Calculations on the etch reaction LaCl3(s) + 2 H2O(g) → LaCl(OH)2(g) + 2 HCl(g) of bulk LaCl3 [P63/m] with rev-vdW-DF2//r2SCAN+rVV10 (remark: only r2SCAN+rVV10 has a lab check's verdict) yield an overall reaction energy per atom removed of 4.23 eV.

Calculations on TS4 of Si-N bond breaking in SiF3-NHSiH3 (SiN_x cluster model) by the OH⁻ anion in water (6 further explicit waters, etchant at 1 mol/L, associative path; at this point: Si-N breaks) with ωB97M-V/SMD//B3LYP-D4 yield a WBI of the Si–N bond to the leaving group of 0.07, an IAO net charge q(Si) of the central atom of 1.97 e and an IAO charge q(N) of the leaving atom of -1.01 e.

Calculations on an O atom (bonded to 4 In; 2.70 Å from the defect) at interstitial H (charge -1; as H on metal; nearest metals In at 1.7 Å, In at 2.0 Å, In at 3.0 Å, In at 3.3 Å and In at 3.4 Å) in amorphous In-Ga-O with In:Ga = 3:1 with DFT (r2SCAN) (remark: not checked against measurements; a learned potential made the glass; usually not the lowest form at this charge; without the cell's charged background, about 0.2 eV higher per unit of positive charge; with the core hole its sign may differ) yield an O 1s BE shift (initial state only) vs. mean O BE of the defect-free film of 0.46 eV and a change in the atom's initial-state O 1s binding energy on introducing the defect of -0.37 eV.

With DFT (r2SCAN), we obtain for an In atom (bonded to 5 O; to 6 O without the defect; 2.48 Å from the defect) at an O vacancy (charge 0; the missing O was bonded to 2 In and 2 Ga; nearest metals Ga at 1.6 Å, In at 1.8 Å, In at 2.5 Å, Ga at 2.8 Å and Zn at 2.9 Å) in amorphous In-Ga-Zn oxide (In:Ga:Zn = 2:3:1) (remark: such values missed their lab check, which had only other elements; a learned potential made the glass) a ¹¹⁵In quadrupolar coupling constant C_Q of 262 MHz and a quadrupole asymmetry parameter η of 0.83.

With r2SCAN on HSE06 geometries, we obtain for a Na–Ag defect pair (Na(Zn)–Ag(Zn)) in wurtzite zinc oxide (charge -1, spin 1/2, about Cs symmetry, nucleus: Zn with 4 O at 1.92 to 1.97 Å, 3.27 Å from the atom with the most spin, mean of 2 alike) (remark: sensitive to the k-mesh) a quadrupole coupling constant of ⁶⁷Zn of -7.28 MHz and an integrated spin magnetization in the atom's Voronoi volume of 0.005 electrons.

Calculations on an O atom (bonded to 2 In and 1 Zn; to 2 In and 2 Zn without the defect; 3.03 Å from the defect) at an O vacancy (charge 0; the missing O was bonded to 3 In and 1 Zn; nearest metals In at 1.2 Å, In at 2.2 Å, In at 2.4 Å, Zn at 2.6 Å and In at 3.6 Å) in amorphous In-Zn-O with In:Zn = 2:1 with DFT (r2SCAN) (remark: not checked against measurements; a learned potential made the glass; it may ionize in a larger cell; with the core hole its sign may differ) yield an O 1s BE shift (initial state only) vs. mean O BE of the defect-free film of -0.33 eV and a change in the atom's initial-state O 1s binding energy on introducing the defect of -0.26 eV.

Calculations on the Si–C bond-breaking reaction of SiF3-CH2CH2SiH3 (a cluster modeling SiC or SiCO) with F⁻ in water (3 additional explicit water molecules, 1 M etchant, associative mechanism) with ωB97M-V/SMD//B3LYP-D4 (remark: this method missed its lab check) yield a Gibbs energy change ΔG for forming the prereaction complex from the separated reactants at 25 °C of 28.9 kJ mol⁻¹, a Gibbs energy of the first transition state relative to the separated reactants (Si-F forms and Si-O forms, 25 °C) of 87.5 kJ/mol, a ΔG(INT) vs. separated reactants (adduct, 25 °C) of 15.6 kJ mol⁻¹, a ΔG‡(TS2) with respect to the separated reactants for Si–C scission with H transfer at 25 °C of 119.6 kJ mol⁻¹ and a product-complex free energy at 25 °C, referenced to the free reactants of -109.9 kJ mol⁻¹.

With rev-vdW-DF2, we obtain for chd adsorbed on Mo(110) precovered with 2.3 acac per nm² (1.75 nm² cell, acac: acetylacetonate, chd: 1,3-cyclohexadiene) (remark: the layer has a lower arrangement that the search missed) a d(C_ads–Mo_surf), shortest of 2.23 Å, a d(H_ads–Mo_surf), shortest of 2.13 Å and a r_max(C–C), adsorbate-internal bonds of 1.53 Å.

Calculations on the cleavage of CH3F* into CH3* and F* on the Al/Cu-terminated (101) surface of θ-phase CuAl2 with harmonic transition-state theory on r2SCAN+rVV10//rev-vdW-DF2 (remark: the same calculation in rev-vdW-DF2 missed its lab check on barriers) yield a lg(k_fwd/s⁻¹) at 200 °C of 9.5, a lg(k_fwd/s⁻¹) at 300 °C of 10.0, a lg(k_fwd/s⁻¹) at 400 °C of 10.4, a log10 of the reverse reaction rate per site in s⁻¹ at unit coverages and 300 °C of -11.7 and a common logarithm of the reaction probability per molecule striking the surface from the gas at 300 °C of -2.2.

Calculations on an O atom (bonded to 1 Ga and 3 Zn; 3.97 Å from the defect) at an O vacancy (charge 0; the missing O was bonded to 1 Ga and 3 Zn; nearest metals Zn at 1.4 Å, Ga at 1.7 Å, Zn at 1.9 Å, Zn at 2.4 Å and Zn at 3.4 Å) in amorphous Ga-Zn-O with Ga:Zn = 1:2 with HSE06 on r2SCAN geometries (remark: such values missed their lab check; a learned potential made the glass) yield a ¹⁷O quadrupolar coupling constant C_Q of 2.88 MHz.

With r2SCAN+rVV10, we obtain for the reaction O-TiI3* + H2O → O-TiI2(OH)* + HI (co-reactant's ligand exchange; following O-H* + TiI4 → O-TiI3* + HI; the grafted Ti is bonded to one O and one OH of the surface) on anatase TiO2(001) with a terminal hydroxyl coverage of 4.7 OH/nm² (1.28 nm² supercell) (remark: not checked against measurements) an E_ads before reaction (negative = bound) of -1.01 eV, a net reaction energy including product desorption, from separated reactants to separated products of -0.03 eV, a reaction energy for the lowest-energy site found, between separated reactants and separated products of -0.34 eV, an energy of reaction from isolated reactants to adsorbed products, before any product desorbs of -0.04 eV and a ΔE_des of the gaseous product of 0.00 eV.

With ωB97M-V/SMD//B3LYP-D4, we obtain for the aqueous oxidation of the Al-P bond of AlCl2(H2O)-PH2 (a cluster model of AlP) by H2O2 (3 further explicit waters, etchant at 1 mol/L, multistep oxidation) (remark: this method missed its lab check; includes the metal's uptake of water; the metal may hold too few waters) a relative electronic energy of the pre-reactive complex (separated reactants set to zero) of -69.9 kJ mol⁻¹, an electronic energy of the first transition state relative to the separated reactants (3 H transfers) of -25.9 kJ/mol, an electronic energy of the first intermediate relative to the separated reactants (with the bond whole and no new group other than water on the metal) of -124.8 kJ/mol, an E_el(TS2, Al–O forming) − E_el(separated reactants) of -92.5 kJ mol⁻¹, an electronic energy change from separated reactants to the second intermediate, in which the metal has gained a ligand other than water and the bond is still intact of -110.1 kJ mol⁻¹ and a ΔE_elec of the third TS (2 H transfers) relative to the isolated reactants of -78.8 kJ mol⁻¹.

With harmonic transition-state theory on optB88-vdW//rev-vdW-DF2, we obtain for the surface reaction SiH2F_ads → SiH2_ads + F_ads on CoSi2(110), Co/Si termination (remark: the same calculation in rev-vdW-DF2 missed its lab check on barriers) a lg(k_fwd/s⁻¹) at 200 °C of 4.9, a lg(k_fwd/s⁻¹) at 300 °C of 6.3, a lg(k_fwd/s⁻¹) at 400 °C of 7.3 and a log10 of the reverse reaction rate per site in s⁻¹ at unit coverages and 300 °C of 8.5.

Calculations on an F atom (bonded to C, and to Ru of the surface) of intact adsorbed CF2 on Ru(0001)-(2×2) with 0.25 ML of O in hcp sites (adsorbed at a surface density of 0.99 × 10¹⁴ per cm²) with r2SCAN ΔSCF on r2SCAN+rVV10 geometries (remark: not checked against measurements; at best metastable, as a reacted form is lower) yield a F 1s binding energy shift relative to F bonded to C in gas-phase CF2 (work function of the adsorbate-free surface added) of -4.87 eV, a F 1s BE shift, initial-state part (adsorbate-free surface WF added, reference: F bonded to C in gas-phase CF2) of -0.91 eV and a F 1s BE shift due to final-state effects, referenced to F bound to C in CF2 vapor (WF of the adsorbate-free surface added to the BE) of -3.96 eV.

Calculations on the gas-phase ligand exchange Si(CH3)3(N(CH3)2) + GeH4 → SiH(CH3)2(N(CH3)2) + GeH3CH3 with ωB97X-D3(BJ) yield an interatomic distance R(Si-H) of the newly created bond in the first product of 1.49 Å, a MBO(Si–H) for the new bond in the first product of 0.94, a Hirshfeld partial charge on the Si atom of the first product of 0.39 e, a d(Ge–C) of the new bond in the second product of 1.95 Å, a Mayer bond index for the Ge-C bond formed in the second product of 1.06 and a partial atomic charge of germanium in the second product (Hirshfeld method) of 0.28 e.

With rev-vdW-DF2, we obtain for the band of the bend of OH bonded to Ga and In (the higher in wavenumber of 2 such; one mode per cell) at the reacting site before the step O-H* + O-MoO2Cl* → (O)2MoO2* + HCl (earlier: MoO2Cl2 binds at O-H and loses Cl as HCl) on a-InGaZnO4 terminated by OH at an areal density of 6.9 nm⁻² (1.2 nm² surface cell) (remark: not checked against measurements; one small patch, and a learned potential made the glass) an IR intensity per cell from the dynamic dipole normal to the surface of 0.4 km/mol.